{"compound": "monoclinic Np2PuRb2Te6", "space_group": "#12", "method": "r2SCAN+rVV10", "saturation magnetization [T]": 0.31, "spin polarization P at the Fermi energy [%]": 100}